Crystal	System	Functional	Remark	Result
Ru(0001) with 4.0 Cl per nm² on its terrace	etch step *RuCl + *Cl → RuCl2(g) (the Ru is an adatom, and takes Cl from the terrace), 1.01 nm² cell	RPBE//r2SCAN+rVV10	not checked against measurements; the open-shell product is less sure	energy of reaction with the products at infinite separation 3.43 eV; ΔE_des of the volatile product from its most stable adsorbed configuration located 3.39 eV
gas-phase reaction TiEt2 → TiEt + Et	-	a collision-limit estimate on PBE0-D3(BJ)	not checked against measurements; a ground state's spin is unsure	upper bound on log10(k∞/s⁻¹) at 200 °C -6.2; upper bound on log10(k∞/s⁻¹) at 300 °C -1.7; upper bound on log10(k∞/s⁻¹) at 400 °C 1.4